Simulation summary

Task: estimate the r²SCAN result for CuRuNb2 (P4/mmm, no. 123) (-1% axial strain in the [001] direction).
Answer: average volume per atom 15.4 Å³/atom